Simulation summary

Q: What does r²SCAN give for niobium molybdenum gallium carbide (NbMoGaC) (space group P-3m1)?
A: The stiffness coefficient c11 is 309 GPa, the stiffness coefficient c12 is 105 GPa, the stiffness coefficient c13 is 162 GPa, the stiffness coefficient c33 is 293 GPa, the stiffness coefficient c44 is 146 GPa and the stiffness coefficient c14 is -6.6 GPa.

Task: estimate the r²SCAN result for ZrV2Al5 intermetallic (space group I4/mmm).
Answer: Zr 4d contribution to N(EF) in states per eV per Zr atom 0.73, V 3d contribution to N(EF) in states per eV per V atom 1.21 and Al 3p contribution to N(EF) in states per eV per Al atom 0.20

Q: What does r2SCAN shifted to the HSE06 gap give for sodium plutonium oxide (Na4PuO5) (space group I4/m)?
A: The photon energy hν at the 1 per micron onset of direct absorption is 3.10 eV, the calculated absorption edge offset above Eg is 0.24 eV, the photon energy hν at the 10 per micron onset of direct absorption is 4.16 eV, the direct optical absorption coefficient α at λ = 589 nm is 0.00 per μm and the photovoltaic efficiency limit of a 0.5 μm film from direct optical transitions is 1.2 %.

Q: What does r²SCAN give for AgAl intermetallic (space group P4/nmm)?
A: The Ag–Al nearest-neighbor distance is 2.73 Å.